Within r2SCAN, an indium substitutional on tin (next to 2 Ge and 2 Si) in SnGe4Si (P1) (on 1 of 4 sublattice sites) is found to have a cell length a of 4.069 Å, a lattice parameter b of 7.102 Å, a cell parameter along the c axis of 10.82 Å, an average nearest-neighbor distance at the 4-coordinate dopant site of 2.578 Å and a lattice volume change on a per-atom basis of -0.061 %.

Within PBEsol, Sc substituting for Ti in TiS2 (I41/amd) (1 in 8) is found to have a cell length a of 6.845 Å, a cell parameter along the c axis of 9.703 Å, an average nearest-neighbor distance at the 6-coordinate dopant site of 2.527 Å and a lattice volume change on a per-atom basis of 2.275 %.

YCu3P2 (C2/m) was studied in PBEsol, where its cell length a equals 14.35 Å, its lattice parameter b equals 3.810 Å, its cell parameter along the c axis equals 7.079 Å, its calculated density equals 6.557 g cm⁻³, its average nearest-neighbor distance equals 2.381 Å and its angle β between the conventional lattice vectors a and c equals 116.6 °.

Cu substituting for Hg in HgO (P3221) (1 in 12) was studied in HSE06+D3, where its cell length a equals 3.650 Å, its cell parameter along the c axis equals 8.771 Å, its average nearest-neighbor distance at the 2-coordinate dopant site equals 1.882 Å and its lattice volume change on a per-atom basis equals -2.727 %.

A europium substitutional on strontium (6-fold site) in Sr2RuAgO6 (R3) (on 1 of 8 sublattice sites) was studied in PBEsol, where its cell length a equals 5.794 Å, its cell parameter along the c axis equals 13.51 Å, its average nearest-neighbor distance at the 6-coordinate dopant site equals 2.363 Å and its lattice volume change on a per-atom basis equals -0.062 %.

Within r2SCAN, Hf6AlN (R-3) is found to have a cell length a of 8.349 Å, a cell parameter along the c axis of 7.548 Å, a calculated density of 12.16 g cm⁻³, an average nearest-neighbor distance of 2.325 Å and a minimum distance between any two atoms of 2.221 Å.

Cr2Rh3Zn (P4/mmm) was studied in PBEsol, where its cell length a equals 2.989 Å, its cell parameter along the c axis equals 8.850 Å, its calculated density equals 10.04 g cm⁻³, its average nearest-neighbor distance equals 2.554 Å and its minimum distance between any two atoms equals 2.530 Å.

A hafnium substitutional on tungsten in WAl5 (C2/c) (on 1 of 6 sublattice sites) was studied in r2SCAN, where its cell length a equals 8.535 Å, its lattice parameter b equals 4.930 Å, its cell parameter along the c axis equals 9.228 Å, its average nearest-neighbor distance at the 12-coordinate dopant site equals 2.825 Å and its lattice volume change on a per-atom basis equals 1.765 %.